Computed values

r2SCAN+rVV10 on rescaled r2SCAN geometries run on columbium (Im-3m), N(i), energetically preferred site, N with 6 neighboring Nb, referenced to N2 gas (remark: the same calculation in r2SCAN missed its lab check on heats of solution) finished: solution energy without ZPE correction = -2.98 eV, solution energy E_sol with r²SCAN ZPE = -2.96 eV